DFT results

Calculations on ZrF(OH) → ZrF + OH (gas phase) with PBE0-D3(BJ)//ωB97X-D3(BJ) (remark: not checked against measurements; a ground state's spin is unsure) yield a bond dissociation energy at 0 K of 5.61 eV. Calculations on the gas-phase bond fission of VOCl2 yielding VCl2 + O with r2SCAN-D4//ωB97X-D3(BJ) (remark: not checked against measurements) yield a bond dissociation energy at 0 K of 6.24 eV. Calculations on the gas-phase bond fission of ReO2F3 yielding ReOF3 + O with B2GP-PLYP-D3(BJ)//ωB97X-D3(BJ) (remark: not checked against measurements) yield a bond dissociation energy at 0 K of 6.04 eV. With CCSD(T)//ωB97X-D3(BJ), we obtain for the gas-phase dissociation GeOI → GeO + I (remark: not checked against measurements) a bond dissociation energy at 0 K of 0.19 eV. Calculations on the gas-phase dissociation GeF(OH)2 → Ge(OH)2 + F with B2GP-PLYP-D3(BJ)//ωB97X-D3(BJ) (remark: not checked against measurements) yield a bond dissociation energy at 0 K of 3.10 eV. Calculations on GaF(NH2) → GaF + NH2 (gas phase) with r2SCAN-D4//ωB97X-D3(BJ) (remark: not checked against measurements) yield a bond dissociation energy at 0 K of 1.26 eV. With PBE0-D3(BJ)//ωB97X-D3(BJ), we obtain for the gas-phase bond fission of ZnH(SiH3) yielding Zn(SiH3) + H (remark: not checked against measurements) a bond dissociation energy at 0 K of 3.07 eV. With ωB97M-V//ωB97X-D3(BJ), we obtain for the gas-phase bond fission of HONO yielding N(OH) + O (parent molecule: nitrous acid) (remark: not checked against measurements) a bond dissociation energy at 0 K of 5.49 eV. With PBE0-D3(BJ)//ωB97X-D3(BJ), we obtain for the gas-phase bond fission of SbHF yielding SbF + H (remark: not checked against measurements) a bond dissociation energy at 0 K of 2.49 eV. With CCSD(T)//ωB97X-D3(BJ), we obtain for InCl(NH3) → InCl + NH3 (gas phase) (remark: not checked against measurements) a bond dissociation energy at 0 K of 0.41 eV. With ωB97M-V//ωB97X-D3(BJ), we obtain for the gas-phase dissociation SiHMeCl → SiHCl + CH3 (remark: not checked against measurements) a bond dissociation energy at 0 K of 2.35 eV. Calculations on the gas-phase bond fission of SbCl3(NH3) yielding SbCl2(NH3) + Cl with CCSD(T)//ωB97X-D3(BJ) (remark: not checked against measurements) yield a bond dissociation energy at 0 K of 3.45 eV. With r2SCAN-D4//ωB97X-D3(BJ), we obtain for HfCl3(NSi2H6) → HfCl3 + NSi2H6 (gas phase) (remark: not checked against measurements) a bond dissociation energy at 0 K of 4.80 eV. With PBE0-D3(BJ)//ωB97X-D3(BJ), we obtain for the gas-phase dissociation PdBr → Pd + Br (remark: not checked against measurements; includes a large, rough spin-orbit shift) a bond dissociation energy at 0 K of 2.54 eV. Calculations on the gas-phase bond fission of TaH5 yielding TaH4 + H with r2SCAN-D4//ωB97X-D3(BJ) (remark: not checked against measurements) yield a bond dissociation energy at 0 K of 2.70 eV. Calculations on the gas-phase dissociation BaS → Ba + S with B2GP-PLYP-D3(BJ)//ωB97X-D3(BJ) (remark: not checked against measurements) yield a bond dissociation energy at 0 K of 4.42 eV. Calculations on the gas-phase dissociation LaOF → LaO + F with CCSD(T)//ωB97X-D3(BJ) (remark: not checked against measurements) yield a bond dissociation energy at 0 K of 6.04 eV. Calculations on the gas-phase dissociation InHBr → InH + Br with r2SCAN-D4//ωB97X-D3(BJ) (remark: not checked against measurements) yield a bond dissociation energy at 0 K of 2.46 eV. Calculations on the gas-phase bond fission of MoClBr3 yielding MoClBr2 + Br with PBE0-D3(BJ)//ωB97X-D3(BJ) (remark: not checked against measurements) yield a bond dissociation energy at 0 K of 2.88 eV. With PBE0-D3(BJ)//ωB97X-D3(BJ), we obtain for the gas-phase dissociation WCl5(OEt) → WCl4(OEt) + Cl (remark: not checked against measurements) a bond dissociation energy at 0 K of 2.37 eV. Calculations on TaF2(OH) → TaF2 + OH (gas phase) with r2SCAN-D4//ωB97X-D3(BJ) (remark: not checked against measurements; a ground state's spin is unsure) yield a bond dissociation energy at 0 K of 5.36 eV. Calculations on the gas-phase dissociation ZrCp2 → ZrCp + Cp with r2SCAN-D4//ωB97X-D3(BJ) (remark: not checked against measurements; a ground state's spin is unsure) yield a bond dissociation energy at 0 K of 4.61 eV. With PBE0-D3(BJ)//ωB97X-D3(BJ), we obtain for the gas-phase dissociation SeEtF → SeF + C2H5 (remark: not checked against measurements) a bond dissociation energy at 0 K of 2.65 eV. With ωB97M-V//ωB97X-D3(BJ), we obtain for the gas-phase dissociation TiCp(NMe2)3 → TiCp(NMe2)2 + NMe2 (remark: not checked against measurements) a bond dissociation energy at 0 K of 2.60 eV.